Q: What does r2SCAN+rVV10 give for Hg4OF2 (space group Cc)?
A: The V/N is 20.2 Å^3/atom.

Task: estimate the r2SCAN+rVV10 result for YCrN$_{2}$ (space group R-3m).
Answer: V/N 11.4 Å^3/atom

Q: What does r2SCAN+U give for BeNi$_{2}$F$_{9}$ (space group P1)?
A: The V/N is 10.6 Å^3/atom.

Q: What does r2SCAN give for KCoNiAs$_{2}$ (space group I-4m2)?
A: The V/N is 19.8 Å^3/atom.

Task: estimate the r2SCAN result for NaTaWO$_{6}$ (space group P3) (no spin).
Answer: V/N 13.2 Å^3/atom

Q: What does r2SCAN+U give for Mn$_{3}$Nb$_{6}$O$_{11}$ (space group P-3m1)?
A: The V/N is 12.3 Å^3/atom.

Q: What does r2SCAN give for KH$_{4}$BO$_{4}$ (space group I-4)?
A: The V/N is 9.7 Å^3/atom.

Q: What does PBE give for ZrPtSn (space group F-43m)?
A: The V/N is 22.0 Å^3/atom.